DFT results

- cubic Ag3 S4 Zr1 (P-43m): LDA mean atomic volume 25 Å³ per atom
- Na2TlPSe4 (I-42m): optPBE-vdW mean atomic volume 29 Å³ per atom